Ag2MgSnTe4 in I-4, carriers: holes by HSE06 => m_h* in the lightest direction (HSE06) 0.44 m₀, m_h* in the heaviest direction (HSE06) 0.54 m₀, assured m*_DOS,h (HSE06) 0.49 m₀, p-type Fermi surface complexity factor calculated with the HSE06 hybrid functional 1.0, assured hole complexity factor calculated with the HSE06 hybrid functional 1.0, min[E_VB1(k) − E_VB2(k)] for the top two valence bands near the VBM (HSE06) 0.01 eV
CuMg2AlSe4 in Pmn2_1, no. 31, carriers: holes by HSE06 => m_h* in the lightest direction (HSE06) 1.27 m₀, m_h* in the heaviest direction (HSE06) 2.14 m₀, assured m*_DOS,h (HSE06) 1.75 m₀, p-type Fermi surface complexity factor calculated with the HSE06 hybrid functional 1.0, assured hole complexity factor calculated with the HSE06 hybrid functional 1.0, min[E_VB1(k) − E_VB2(k)] for the top two valence bands near the VBM (HSE06) 0.01 eV
ZnBeGe2N4 in Pc, no. 7, carriers: holes by HSE06 => m_h* in the lightest direction (HSE06) 0.53 m₀, m_h* in the heaviest direction (HSE06) 2.48 m₀, assured m*_DOS,h (HSE06) 1.41 m₀, p-type Fermi surface complexity factor calculated with the HSE06 hybrid functional 1.4, assured hole complexity factor calculated with the HSE06 hybrid functional 1.4, min[E_VB1(k) − E_VB2(k)] for the top two valence bands near the VBM (HSE06) 0.10 eV